[r²SCAN] Pd at the coincidence interface of Cu(111) with Ti(0001), most stable site, one solute atom per 0.66 nm², matched at 4:3 surface cells, rotated by 30°, Ti strained by -0.6% and -0.6% (remark: an idealized interface, with no sites tried inside the Ti): nearest Ti neighbor distance of the Pd solute = 2.42 Å, nearest Cu neighbor distance of the Pd solute = 2.49 Å, Hirshfeld spin moment of the Pd solute = 0.00 μ_B, atomic volume of the Pd solute (Voronoi) = 13.2 Å3